Calculated properties

crystal  case  theory  remark  result
amorphous SiO2 with 1.4 × 10¹⁴ free OH groups/cm²  etch step (*O)3Si(OH) + HF(g) → (*O)3SiF + H2O(g) (HF replacing OH), reacting Si initially has O nearest neighbors at 1.62, 1.63, 1.65 and 1.66 Å and loses its bond to the one at 1.62 Å, 1.45 nm² cell  rev-vdW-DF2//r2SCAN+rVV10  r2SCAN+rVV10 missed its lab check on barriers; one patch of a glass that a learned potential made; one site of one small amorphous model; the surface is metastable, as it has a lower form  intrinsic activation barrier (referenced to the adsorbed reactants) 0.94 eV; relative TS energy (separated reactants = 0) 0.51 eV; transition-state energy relative to the adsorbed products 0.96 eV
Si(111), with one H on each top Si atom  etch step Cl2(g) → Cl (on a further Si) + Cl (on a further Si), with the surface's Si-Si and Si-Si parted (the first reaction of Cl2 near the Si-Si back bond of (*Si)SiCl3; once the site has reacted with 2 HCl), 1.15 nm² cell  HSE06-D3(BJ)//r2SCAN+rVV10  r2SCAN+rVV10 missed its lab check on barriers; another bond may react more easily; its electronic state is in doubt  ΔE‡ relative to the adsorbed state 1.06 eV; transition-state energy vs. reactants at infinite separation 0.77 eV; reverse barrier 1.58 eV; E_a,overall (largest rise from any state to a later one) 1.06 eV